ZnInGaO4 in R3m, Ti on Zn's site, ordered model, charge +2, no free-carrier scattering, 1e20 defects/cm³
functional: PBEsol (partly with r2SCAN force constants) + T-matrix and Boltzmann transport
remark: the same calculation in r2SCAN missed its lab check on dopants that give free carriers; the defect's scattering is probably a little low; the real, disordered material conducts heat much less well
mean phonon-defect scattering rate from the force-constant change alone (0.5 THz): 0.013 ns⁻¹
mean phonon-defect scattering rate from the force-constant change alone (1 THz): 0.30 ns⁻¹
mean phonon-defect scattering rate from the force-constant change alone (1.5 THz): 2.5 ns⁻¹

HfZrO4 in P-1, interstitial Co, an ordered alloy
functional: DD-RSH-CAM
remark: a lower state may be missing; this method missed its lab check
lowest stable charge: -1 e